Calculated properties

With PBEsol+DMFT, we obtain for the (100) surface of TaCoNi (I4mm) (6.2 Å film) a maximum dynamically screened moment of a d shell in the paramagnetic state of 0.585 μB, a maximum short-time (τ = 0) d-shell moment of 1.502 μB and a mass enhancement m*/m of 1.683.